First-principles data

When orthorhombic SnPbO2 [Cmc21] (+1.5% equibiaxial strain in (001)) is calculated with rev-vdW-DF2, the hole conductivity effective mass (directional harmonic mean) is 1.616 m₀, the E_strained − E_unstrained is 2.082 meV/atom and the average in-plane stress (tensile positive) is 1.381 GPa.

When orthorhombic ordered Sr0.5Ca0.5ZrO3 [Cmmm] is calculated with PBE, the hole conductivity effective mass (directional harmonic mean) is 1.288 m₀, the isotropic shear modulus μ (Hill approximation) is 89.28 GPa, the Hill-averaged Young's modulus is 222.4 GPa, the isotropic Poisson ratio (VRH) is 0.246 and the longitudinal wave velocity of the polycrystalline aggregate is 7.373 km/s.

We ran PBE on Ga3ScO6 [R-3] and found that its hole conductivity effective mass (directional harmonic mean) is 1.952 m₀.

We ran rev-vdW-DF2 on α-MoTe2 (-1.5% equibiaxial strain in (0001)) and found that its hole conductivity effective mass (directional harmonic mean) is 0.755 m₀, its E_strained − E_unstrained is 5.700 meV/atom and its average in-plane stress (tensile positive) is -2.384 GPa.

We ran PBE on orthorhombic BaCa2Ti3O9 [Cmmm] and found that its hole conductivity effective mass (directional harmonic mean) is 1.157 m₀, its isotropic shear modulus μ (Hill approximation) is 80.89 GPa, its Hill-averaged Young's modulus is 209.3 GPa, its isotropic Poisson ratio (VRH) is 0.294 and its longitudinal wave velocity of the polycrystalline aggregate is 7.790 km/s.

We ran mBJ on monoclinic ordered Mg0.5Cd0.5PbO2 [Pm] (sheared by +3.6% between the [001] and [010] axes) (remark: doubtful) and found that its hole conductivity effective mass (directional harmonic mean) is 2.931 m₀.

We ran PBEsol on cubic CsRbAgAsCl6 [F-43m] (cell parameters taken from CsRbAgSbCl6) and found that its hole conductivity effective mass (directional harmonic mean) is 0.428 m₀.

We ran WC on monoclinic NaAg4Br5 [C2/m] (+2.4% equibiaxial strain in (001)) (remark: doubtful: it relaxed to a cell whose proportions differ from the given one's by over 8%) and found that its hole conductivity effective mass (directional harmonic mean) is 0.661 m₀, its E_strained − E_unstrained is 2.635 meV/atom and its average in-plane stress (tensile positive) is 0.780 GPa.

We ran PBE on tetragonal ordered BaZr0.5Ti0.5O3 [P4/mmm] (remark: doubtful) and found that its hole conductivity effective mass (directional harmonic mean) is 1.344 m₀.

We ran PBE+D3 on PbSiP2 [P3m1] (remark: doubtful: the gap is so narrow that the bands may be inverted) and found that its hole conductivity effective mass (directional harmonic mean) is 0.449 m₀.

We ran GLLB-SC on tetragonal ordered Ba0.5Sr0.5HfO3 [P4/mmm] (sheared by +2.25% between the [001] and [110] axes) (remark: doubtful) and found that its hole conductivity effective mass (directional harmonic mean) is 1.543 m₀.

When hexagonal MoSeTe [P-6m2] is calculated with LDA, the hole conductivity effective mass (directional harmonic mean) is 0.733 m₀, the isotropic shear modulus μ (Hill approximation) is 39.02 GPa, the Hill-averaged Young's modulus is 93.30 GPa, the single-crystal elastic constant C11 is 167.7 GPa and the single-crystal elastic constant C12 is 38.82 GPa.

When Ga4TeSe3 [P3m1] (+0.75% uniaxial strain along [1-100]) is calculated with PBE+D3(BJ), the hole conductivity effective mass (directional harmonic mean) is 0.137 m₀, the E_strained − E_unstrained is 0.307 meV/atom and the uniaxial normal stress (compression negative) is 0.579 GPa.

When a 2D form of GeS (cell parameters taken from SnS) is calculated with r2SCAN (remark: doubtful: it relaxed to a cell whose proportions differ from the given one's by over 8%), the hole conductivity effective mass (directional harmonic mean) is 0.894 m₀.

We ran PBEsol on orthorhombic SrZrO3 [Imma] and found that its hole conductivity effective mass (directional harmonic mean) is 1.191 m₀.

When rhombohedral Al2O3 [R-3] (-3% equibiaxial strain in (0001)) is calculated with PBEsol (remark: doubtful), the hole conductivity effective mass (directional harmonic mean) is 1.278 m₀.

We ran PBEsol on monoclinic SnCO4 [P2] (remark: doubtful) and found that its hole conductivity effective mass (directional harmonic mean) is 8.619 m₀.

We ran PBE on orthorhombic SrPbZr2O6 [Pmm2] (remark: doubtful) and found that its hole conductivity effective mass (directional harmonic mean) is 1.914 m₀.

When In2AgF3 [P-3m1] is calculated with PBEsol, the hole conductivity effective mass (directional harmonic mean) is 0.446 m₀.

We ran r2SCAN on CdInGaSe4 [I-4] and found that its hole conductivity effective mass (directional harmonic mean) is 0.344 m₀.

We ran r2SCAN on orthorhombic GeSi5 [Imm2] (sheared by +1.2% between the [100] and [001] axes) and found that its hole conductivity effective mass (directional harmonic mean) is 0.210 m₀, its E_strained − E_unstrained is 0.742 meV/atom and its shear component of the stress tensor is 0.967 GPa.

When monoclinic GeC3O8 [C2] (+4.5% equibiaxial strain in (001)) is calculated with GLLB-SC, the hole conductivity effective mass (directional harmonic mean) is 2.067 m₀.

We ran GLLB-SC on tetragonal PbSnF2Br2 [P4mm] (cell parameters taken from PbSnF2Cl2) and found that its hole conductivity effective mass (directional harmonic mean) is 1.274 m₀.

We ran GLLB-SC on cubic In2Ge2O7 (+2.4% equibiaxial strain in (001)) (remark: doubtful) and found that its hole conductivity effective mass (directional harmonic mean) is 1.048 m₀.